* amorphous InGaZnO4 of low density (5.53 g/cm³), Ga atom (bonded to 5 O; 3.53 Å from the defect) at an O vacancy holding one H (charge +1; as H on metal; the missing O was bonded to 1 In and 2 Ga; nearest metals Ga at 1.7 Å, In at 2.2 Å, Ga at 2.5 Å, Zn at 3.0 Å and Ga at 3.5 Å): DFT (r2SCAN) (remark: such values missed their lab check; a learned potential made the glass) C_Q(⁷¹Ga) -24.6 MHz, electric field gradient asymmetry parameter 0.54